DFT results

r²SCAN run on GaLaOS2 in Pbcm finished: O a-axis RMS displacement at 298 K = 0.085 Å, b-axis RMS displacement of O at 298 K = 0.086 Å, rms vibrational amplitude of oxygen in the c direction at 298 K = 0.079 Å, S a-axis RMS displacement at 298 K = 0.082 Å, b-axis RMS displacement of S at 298 K = 0.089 Å, rms vibrational amplitude of sulfur in the c direction at 298 K = 0.103 Å
r²SCAN run on Ag2GeIn2S6 in Cc finished: Ag a-axis RMS displacement at 298 K = 0.180 Å, b-axis RMS displacement of Ag at 298 K = 0.182 Å, rms vibrational amplitude of silver in the c direction at 298 K = 0.190 Å, In a-axis RMS displacement at 298 K = 0.113 Å, b-axis RMS displacement of In at 298 K = 0.135 Å, rms vibrational amplitude of indium in the c direction at 298 K = 0.111 Å
r²SCAN run on As2BaPd2 in I4/mmm finished: rms vibrational amplitude of barium in the c direction at 298 K = 0.091 Å, rms displacement of Ba perpendicular to c at 298 K = 0.087 Å, rms vibrational amplitude of palladium in the c direction at 298 K = 0.095 Å, rms displacement of Pd perpendicular to c at 298 K = 0.098 Å, rms vibrational amplitude of arsenic in the c direction at 298 K = 0.085 Å, rms displacement of As perpendicular to c at 298 K = 0.091 Å
r2SCAN+rVV10 run on NdSe2 in P21/c finished: Nd a-axis RMS displacement at 298 K = 0.092 Å, b-axis RMS displacement of Nd at 298 K = 0.084 Å, rms vibrational amplitude of neodymium in the c direction at 298 K = 0.089 Å, Se a-axis RMS displacement at 298 K = 0.089 Å, b-axis RMS displacement of Se at 298 K = 0.095 Å, rms vibrational amplitude of selenium in the c direction at 298 K = 0.094 Å